Calculated properties

Within HSE06 (partly with r²SCAN force constants) + T-matrix and Boltzmann transport, Cl_i in carbon in No. 227 (charge +1, no free-carrier scattering) (remark: the same calculation in r2SCAN missed its lab check on dopants that give free carriers; rough, as it's largely extrapolated to long waves; from a small supercell, whose images affect the defect strongly) is found to have a phononic thermal conductivity at 300 K with 1 × 10²¹ defects per cubic centimetre of 194 W/(m K).
Gd_Si in 4H-silicon carbide in No. 186 (4H polytype, quasi-cubic (k) Si site, charge -1, no free-carrier scattering, 1e20 defects/cm³, averaged over directions) was studied in PBEsol (partly with r²SCAN force constants) + T-matrix and Boltzmann transport (remark: the same calculation in r2SCAN missed its lab check on dopants that give free carriers; from a small supercell, whose images affect the defect strongly), where its κL (300 K, defect mass perturbation only) equals 143 W/(m K).
Ni_Ga in wurtzite gallium nitride in No. 186 (neutral, 3 unpaired electrons, 1e20 defects/cm³) was studied in PBEsol (partly with r²SCAN force constants) + T-matrix and Boltzmann transport (remark: the same calculation in r2SCAN missed its lab check; leaves out scattering by the defect's spin or reorientation), where its lattice thermal conductivity perpendicular to the c axis at 300 K equals 195 W/(m K) and its lattice contribution to the thermal conductivity in the c direction at 300 K equals 195 W/(m K).
Within HSE06 (partly with r²SCAN force constants) + T-matrix and Boltzmann transport, Mg_In in indium gallium zinc oxide in No. 160 (ordered model, charge -1, no free-carrier scattering, 1e20 defects/cm³, averaged over directions) (remark: the same calculation in r2SCAN missed its lab check on dopants that give free carriers; the real, disordered material conducts heat much less well) is found to have a κL (300 K, defect mass perturbation only) of 23.7 W/(m K).
Within r²SCAN + T-matrix and Boltzmann transport, H_i in zinc-blende gallium arsenide in No. 216 (charge +1, no free-carrier scattering, 1e20 defects/cm³) (remark: this method missed its lab check on dopants that give free carriers; the defect's scattering is probably a little low; rough, as an atom is too loosely held to be harmonic) is found to have a κL (300 K, boundary MFP 20 nm) of 6.02 W/(m K), a κL (300 K, boundary MFP 100 nm) of 11.9 W/(m K) and a κL (300 K, boundary MFP 1000 nm) of 19.8 W/(m K).
P_O in β-gallium oxide (threefold (two tetrahedral Ga neighbors) O site, charge -1, P relaxed off the site, no free-carrier scattering, 1e20 defects/cm³, averaged over directions) was studied in HSE06 (partly with r²SCAN force constants) + T-matrix and Boltzmann transport (remark: the same calculation in r2SCAN missed its lab check on dopants that give free carriers), where its κL (300 K, defect mass perturbation only) equals 16.1 W/(m K).
Si on As's site in zinc-blende AlAs in F-43m (charge -1, no free-carrier scattering, 1e20 defects/cm³) was studied in PBEsol (partly with r²SCAN force constants) + T-matrix and Boltzmann transport (remark: the same calculation in r2SCAN missed its lab check on dopants that give free carriers; the defect's scattering is probably a little low), where its κL (300 K, boundary MFP 20 nm) equals 7.28 W/(m K), its κL (300 K, boundary MFP 100 nm) equals 17.0 W/(m K) and its κL (300 K, boundary MFP 1000 nm) equals 34.2 W/(m K).
Within PBEsol (partly with r²SCAN force constants) + T-matrix and Boltzmann transport, P_i in wurtzite aluminum nitride in No. 186 (charge -1, no free-carrier scattering, averaged over directions) (remark: the same calculation in r2SCAN missed its lab check on dopants that give free carriers; the defect's scattering is probably a little low) is found to have a κ_lat(300 K) at a defect concentration of 1×10¹⁷ cm⁻³ of 310 W/(m K), a phonon heat conductivity for 1 × 10¹⁸ defects per cubic centimetre at 300 K of 290 W/(m K), a κ_lat(300 K) at a defect concentration of 1×10¹⁹ cm⁻³ of 207 W/(m K) and a phonon thermal conductivity at 300 K and a defect density of 1 × 10²⁰ cm⁻³ of 81.1 W/(m K).
Within r²SCAN + T-matrix and Boltzmann transport, Ga_Be in bromellite (beryllium oxide) (charge +1, no free-carrier scattering, averaged over directions) (remark: this method missed its lab check on dopants that give free carriers; the defect's scattering is probably a little low) is found to have a κ_lat(300 K) at a defect concentration of 1×10¹⁷ cm⁻³ of 353 W/(m K), a phonon heat conductivity for 1 × 10¹⁸ defects per cubic centimetre at 300 K of 348 W/(m K), a κ_lat(300 K) at a defect concentration of 1×10¹⁹ cm⁻³ of 309 W/(m K), a phonon thermal conductivity at 300 K and a defect density of 1 × 10²⁰ cm⁻³ of 172 W/(m K) and a phononic thermal conductivity at 300 K with 1 × 10²¹ defects per cubic centimetre of 47.2 W/(m K).
Within r²SCAN + T-matrix and Boltzmann transport, Al_i in cubic indium phosphide in No. 216 (charge +3, no free-carrier scattering) (remark: this method missed its lab check on dopants that give free carriers; the defect's scattering is probably a little low) is found to have a κ_lat(300 K) at a defect concentration of 1×10¹⁷ cm⁻³ of 63.9 W/(m K), a phonon heat conductivity for 1 × 10¹⁸ defects per cubic centimetre at 300 K of 61.2 W/(m K), a κ_lat(300 K) at a defect concentration of 1×10¹⁹ cm⁻³ of 46.2 W/(m K), a phonon thermal conductivity at 300 K and a defect density of 1 × 10²⁰ cm⁻³ of 23.2 W/(m K) and a phononic thermal conductivity at 300 K with 1 × 10²¹ defects per cubic centimetre of 12.0 W/(m K).
Be_Ge in diamond-cubic germanium in No. 227 (charge -2, no free-carrier scattering, 1e20 defects/cm³) was studied in PBEsol (partly with r²SCAN force constants) + T-matrix and Boltzmann transport (remark: the same calculation in r2SCAN missed its lab check on dopants that give free carriers; from a small supercell, whose images affect the defect strongly; the host's gap nearly or wholly closes in this functional), where its κL (300 K, boundary MFP 20 nm) equals 6.27 W/(m K), its κL (300 K, boundary MFP 100 nm) equals 12.5 W/(m K) and its κL (300 K, boundary MFP 1000 nm) equals 22.6 W/(m K).
H_i in diamond cubic silicon in No. 227 (charge -1, no free-carrier scattering) was studied in PBEsol (partly with r²SCAN force constants) + T-matrix and Boltzmann transport (remark: the same calculation in r2SCAN missed its lab check on dopants that give free carriers; from a small supercell, whose images affect the defect strongly), where its κ_lat(300 K) at a defect concentration of 1×10¹⁷ cm⁻³ equals 131 W/(m K), its phonon heat conductivity for 1 × 10¹⁸ defects per cubic centimetre at 300 K equals 130 W/(m K), its κ_lat(300 K) at a defect concentration of 1×10¹⁹ cm⁻³ equals 124 W/(m K), its phonon thermal conductivity at 300 K and a defect density of 1 × 10²⁰ cm⁻³ equals 98.9 W/(m K) and its phononic thermal conductivity at 300 K with 1 × 10²¹ defects per cubic centimetre equals 57.7 W/(m K).
O_As in cubic boron arsenide in No. 216 (charge -1, 2 unpaired electrons, O relaxed off the site, no free-carrier scattering, 1e20 defects/cm³) was studied in PBEsol (partly with r²SCAN force constants) + T-matrix and Boltzmann transport (remark: the same calculation in r2SCAN missed its lab check on dopants that give free carriers; leaves out scattering by the defect's spin or reorientation; from a small supercell, whose images affect the defect strongly), where its κL (300 K, boundary MFP 20 nm) equals 16.0 W/(m K), its κL (300 K, boundary MFP 100 nm) equals 35.5 W/(m K) and its κL (300 K, boundary MFP 1000 nm) equals 60.2 W/(m K).
Within PBEsol (partly with r²SCAN force constants) + T-matrix and Boltzmann transport, C_In in bixbyite indium oxide in No. 206 (C2-symmetric In site, charge +1, C relaxed off the site, like an interstitial beside a vacancy, no free-carrier scattering) (remark: the same calculation in r2SCAN missed its lab check on dopants that give free carriers; the defect's scattering is probably a little low; rough, as it's largely extrapolated to long waves; rough, as an atom is too loosely held to be harmonic) is found to have a phononic thermal conductivity at 300 K with 1 × 10²¹ defects per cubic centimetre of 4.05 W/(m K).
Y on Ge's site in rutile GeO2 in P42/mnm (charge -1, no free-carrier scattering, 1e20 defects/cm³, averaged over directions) was studied in PBEsol (partly with r²SCAN force constants) + T-matrix and Boltzmann transport (remark: the same calculation in r2SCAN missed its lab check on dopants that give free carriers; the defect's scattering is probably a little low; rough, as an atom is too loosely held to be harmonic), where its κL (300 K, boundary MFP 20 nm) equals 11.6 W/(m K), its κL (300 K, boundary MFP 100 nm) equals 19.5 W/(m K) and its κL (300 K, boundary MFP 1000 nm) equals 28.6 W/(m K).
Gd_Mg in rock-salt magnesium oxide (charge +1, no free-carrier scattering, 1e20 defects/cm³) was studied in r²SCAN + T-matrix and Boltzmann transport (remark: this method missed its lab check on dopants that give free carriers; the defect's scattering is probably a little low), where its κL (300 K, boundary MFP 20 nm) equals 15.6 W/(m K), its κL (300 K, boundary MFP 100 nm) equals 22.9 W/(m K) and its κL (300 K, boundary MFP 1000 nm) equals 29.1 W/(m K).
Mo on Al's site in alpha-Al2O3 in R-3c (neutral, 3 unpaired electrons, 1e20 defects/cm³, averaged over directions) was studied in r²SCAN + T-matrix and Boltzmann transport (remark: this method missed its lab check; leaves out scattering by the defect's spin or reorientation), where its κL (300 K, boundary MFP 20 nm) equals 11.2 W/(m K), its κL (300 K, boundary MFP 100 nm) equals 17.4 W/(m K) and its κL (300 K, boundary MFP 1000 nm) equals 25.3 W/(m K).
Within PBEsol (partly with r²SCAN force constants) + T-matrix and Boltzmann transport, B on Ga's site in zinc-blende GaSb in F-43m (neutral, 1e20 defects/cm³) (remark: the same calculation in r2SCAN missed its lab check; the host's gap nearly or wholly closes in this functional) is found to have a κL (300 K, defect mass perturbation only) of 25.9 W/(m K) and a lattice thermal conductivity at 300 K with defect scattering from force-constant changes only of 22.4 W/(m K).
Within PBEsol (partly with r²SCAN force constants) + T-matrix and Boltzmann transport, As_Sb in zinc-blende aluminum antimonide (neutral, 1e20 defects/cm³) (remark: the same calculation in r2SCAN missed its lab check) is found to have a κL (300 K, boundary MFP 20 nm) of 4.26 W/(m K), a κL (300 K, boundary MFP 100 nm) of 9.21 W/(m K) and a κL (300 K, boundary MFP 1000 nm) of 18.7 W/(m K).
Within HSE06 (partly with r²SCAN force constants) + T-matrix and Boltzmann transport, interstitial H in BN in F-43m (charge +1, no free-carrier scattering) (remark: the same calculation in r2SCAN missed its lab check on dopants that give free carriers; the defect's scattering is probably a little low; from a small supercell, whose images affect the defect strongly; rough, as an atom is too loosely held to be harmonic) is found to have a κ_lat(300 K) at a defect concentration of 1×10¹⁷ cm⁻³ of 903 W/(m K), a phonon heat conductivity for 1 × 10¹⁸ defects per cubic centimetre at 300 K of 889 W/(m K), a κ_lat(300 K) at a defect concentration of 1×10¹⁹ cm⁻³ of 787 W/(m K), a phonon thermal conductivity at 300 K and a defect density of 1 × 10²⁰ cm⁻³ of 484 W/(m K) and a phononic thermal conductivity at 300 K with 1 × 10²¹ defects per cubic centimetre of 187 W/(m K).
Nb_Hf in monoclinic hafnium oxide in No. 14 (charge +1, no free-carrier scattering, averaged over directions) was studied in r²SCAN + T-matrix and Boltzmann transport (remark: this method missed its lab check on dopants that give free carriers; the defect's scattering is probably a little low; the host's anharmonic force constants fit less well than usual), where its κ_lat(300 K) at a defect concentration of 1×10¹⁷ cm⁻³ equals 13.0 W/(m K), its phonon heat conductivity for 1 × 10¹⁸ defects per cubic centimetre at 300 K equals 13.0 W/(m K), its κ_lat(300 K) at a defect concentration of 1×10¹⁹ cm⁻³ equals 13.0 W/(m K), its phonon thermal conductivity at 300 K and a defect density of 1 × 10²⁰ cm⁻³ equals 12.4 W/(m K) and its phononic thermal conductivity at 300 K with 1 × 10²¹ defects per cubic centimetre equals 9.60 W/(m K).
F_As in zinc-blende indium arsenide in No. 216 (neutral, F relaxed off the site, like an interstitial beside a vacancy, 1e20 defects/cm³) was studied in PBEsol (partly with r²SCAN force constants) + T-matrix and Boltzmann transport (remark: the same calculation in r2SCAN missed its lab check; the host's gap nearly or wholly closes in this functional; rough, as an atom is too loosely held to be harmonic), where its κL (300 K, boundary MFP 20 nm) equals 2.13 W/(m K), its κL (300 K, boundary MFP 100 nm) equals 3.35 W/(m K) and its κL (300 K, boundary MFP 1000 nm) equals 4.91 W/(m K).
Within PBEsol (partly with r²SCAN force constants) + T-matrix and Boltzmann transport, Zr_Sn in rutile tin dioxide in No. 136 (neutral, 1e20 defects/cm³, averaged over directions) (remark: the same calculation in r2SCAN missed its lab check) is found to have a κL (300 K, boundary MFP 20 nm) of 10.4 W/(m K), a κL (300 K, boundary MFP 100 nm) of 19.1 W/(m K) and a κL (300 K, boundary MFP 1000 nm) of 29.1 W/(m K).
O_Ge in zinc-blende GeSi (ordered model, neutral, O relaxed off the site, like an interstitial beside a vacancy) was studied in HSE06 (partly with r²SCAN force constants) + T-matrix and Boltzmann transport (remark: the same calculation in r2SCAN missed its lab check; from a small supercell, whose images affect the defect strongly; the real, disordered material conducts heat much less well), where its κ_lat(300 K) at a defect concentration of 1×10¹⁷ cm⁻³ equals 132 W/(m K), its phonon heat conductivity for 1 × 10¹⁸ defects per cubic centimetre at 300 K equals 122 W/(m K), its κ_lat(300 K) at a defect concentration of 1×10¹⁹ cm⁻³ equals 83.9 W/(m K), its phonon thermal conductivity at 300 K and a defect density of 1 × 10²⁰ cm⁻³ equals 34.2 W/(m K) and its phononic thermal conductivity at 300 K with 1 × 10²¹ defects per cubic centimetre equals 11.5 W/(m K).